{"formula": "Si (silicon)", "sg": "Fd3̄m, #227", "case": "F interstitial at the perfect screw dislocation, Burgers vector 1/2⟨110⟩, line along ⟨110⟩, core structure: glide set, reconstructed with a double period, one defect per 15.4 Å of line", "xc": "DFT (r2SCAN)", "nearest-neighbor distance of F in bulk, q = +1 [angstrom]": 1.75, "Löwdin atomic charge on F in the bulk (q = +1) [e]": -0.41}
{"formula": "Au", "sg": "Fm-3m", "case": "interstitial F at the 1/2⟨110⟩ 60° dislocation, Burgers vector 1/2⟨110⟩, line along ⟨110⟩, glide plane (111), one defect per 8.7 Å of line", "xc": "DFT (PBEsol)", "nearest-neighbor distance of F at the dislocation core [angstrom]": 2.24, "Löwdin Q(F), core site [e]": -0.62, "distance r from the core center, most stable site [angstrom]": 2.9, "ΔV/V (Voronoi) of its most favorable site in the clean core [%]": 2.9}
{"formula": "SiC (silicon carbide)", "sg": "P6₃mc, #186", "case": "C-site F at the C-core 90° partial (Shockley type, basal plane), 4H polytype, Burgers vector 1/3⟨1-100⟩, line along ⟨11-20⟩, glide plane (0001), core structure: glide set, with the single-period reconstruction, one defect per 12.3 Å of line", "xc": "DFT (r2SCAN)", "nearest-neighbor distance of F in bulk, q = +1 [angstrom]": 1.79, "Löwdin atomic charge on F in the bulk (q = +1) [e]": -0.42}
{"formula": "GaSb (gallium antimonide)", "sg": "F4̄3m, #216", "case": "F_i at the 30° Ga-core Shockley partial, Burgers vector 1/6⟨112⟩, line along ⟨110⟩, glide plane (111), core structure: glide set, with its core atoms paired along the line, one defect per 17.3 Å of line", "xc": "DFT (r2SCAN)", "nearest-neighbor distance of F in bulk, q = -1 [angstrom]": 2.02, "Löwdin atomic charge on F in the bulk (q = -1) [e]": -0.56}